We ran HSE on CaGe4Ir4Sr in #65 and found that its longitudinal wave speed cL in a polycrystal is 4.607 km/s, its transverse sound velocity vt of the polycrystalline aggregate is 2.729 km/s and its Debye temperature from elastic constants is 341.3 K. When FeRbSe2 in #15 ((010) biaxial strain, ε = +1.6%) is calculated with r²SCAN, the average volume per atom is 31.0 Å³/atom. When Al2BeSe3Te in #1 is calculated with GGA-PBEsol, the static dielectric constant ε0 is 9.3. We ran GGA-PBEsol on CdIn2O6Zn2 in #160 ((11-20) biaxial strain, ε = +3%) (remark: doubtful: two programs disagree under PBEsol) and found that its strain energy per atom is 12.88 meV per atom. When Mo4Nb3Ti2 in #164 (at the lattice parameters of Nb3W2Mo4) is calculated with HSE, the calculated band gap Eg is 0.00 eV. We ran HSEsol on Ag2ScSr in #123 (remark: doubtful: the average over energy may be far from the value at the Fermi level itself, and can even change the other way) and found that its density of electronic states g(E) within roughly 0.2 eV on either side of the Fermi level is 0.712 states/eV per atom. When YGaN2 in P3m1 is calculated with PET-OMat-S (machine-learned potential) (remark: without LO-TO splitting), the top zone-centre optical mode is 600 cm^-1. We ran MACE-MPA-0 (machine-learned potential) on BaNiZn in #194 and found that its ΔEf is -0.09 eV/atom.